{"compound": "FeB-type ZrSi", "system": "(010) biaxial strain, ε = -1.5%", "method": "optB88-vdW", "density of states N(E) averaged over approximately EF ± 0.2 eV [states/eV per atom]": 0.254}